Within Boltzmann equation in PET-MAD, on a structure that the potential relaxed and DFT didn't, CaO6PtRh2 in C2/m (temperature: 300) is found to have a proportion of lattice thermal conductivity due to interband phonon tunnelling at 300 K (Boltzmann transport, machine-learned interatomic potential) of 1 %, a 4ph share of the total scattering rate of heat-carrying phonons at 300 K (phonon BTE with an ML potential) of 5 % and a MFP below which phonons contribute 50% of κ_lat at 300 K (ML potential, BTE) of 60.4 nm.
Al2Mg2Rh3 in I4/mmm was studied in r²SCAN, where its heat of formation equals -0.88 eV per atom.
Mn3As2 in Pn-3m was studied in HSE, where its theoretical direct band gap equals 1.81 eV.
CaP3Pd3Sr2 in P-62m was studied in r²SCAN, where its lowest principal plasma energy equals 1.84 eV, its solar absorption efficiency of a flat surface equals 49 %, its plasmonic figure of merit −ε′/ε″ at 800 nm equals 1.29, its reflectivity R(λ = 800 nm) equals 60 %, its daylight transmittance at a film thickness of 10 nm equals 54 % and its variation of reflectance R with polarisation at 800 nm equals 58 points.
Within r²SCAN, Na2ZnGeS4 in I-4 is found to have an optical dielectric constant calculated with r2SCAN of 4.32.
Within r2SCAN+rVV10, NaBe4P3 in P4/mmm is found to have a frequency of the lowest-lying optical mode of 77 1/cm, a highest zone-centre vibrational frequency including the LO shift of 632 1/cm and a frequency ω for in-phase motion of sodium and its periodic copies of 105 1/cm.
Within r²SCAN, rhombohedral BaO3Ti is found to have a density of 5.94 g/cm3 and an energy of cohesion of 6.46 eV per atom. In experiments on BaO3Ti (perovskite, P4mm), the density is 6 g/cm³ (approximate).
Cu2ScTe4Y in P2/m was studied in HSE, where its theoretical direct band gap equals 0.77 eV, its density equals 5.66 g/cm3 and its formation energy ΔEcp relative to the most competing phases equals 23 meV/atom.
Within an independent-particle absorption spectrum (r2SCAN+rVV10, shifted to HSE06's gap), GaAl2AsSe3 in Pmm2 is found to have an optical birefringence at 589 nm of 0.009, a refractive index at a wavelength of 589 nm of 2.75 and a theoretical absorption onset relative to the band gap of 0.43 eV.
B2FeMg2Ru in F222 was studied in r²SCAN, where its theoretical energy gap equals 0.00 eV.
Cr3O5 in C2/c was studied in r2SCAN+U, where its magnetic moment per atom equals 1.00 μ_B/atom.
Yb2Hg in Pnma was studied in PBEsol, at 300 K with vibrations, where its finite-temperature volume V at 300 K (DFT-PBEsol, vibrations included) equals 27.43 A^3/atom.
Within GGA-PBEsol, B5CCa in P4mm is found to have a density of 2.67 g/cm3 and a density of states at the Fermi level of 0.12 per eV per atom.
Within r²SCAN, Al2CdO4 in I-4 (remark: without LO-TO splitting) is found to have a highest Γ-point phonon frequency of 820 1/cm.
Within GGA-PBEsol, orthorhombic GePd (wavelength: 633, thickness: 10) is found to have a volume-normalized absorption cross-section of a small spherical particle in water, averaged over λ = 700–1350 nm of 5.5 μm² per μm³ and an avg. imaginary dielectric constant from band-to-band transitions (800–2500 nm) of 31.2.
CsGaSiO4 in Pna21 was studied in r²SCAN, where its optical dielectric constant equals 2.64, its frequency of the softest optical mode at the Brillouin-zone center equals -21 1/cm and its highest zone-centre vibrational frequency including the LO shift equals 1121 1/cm.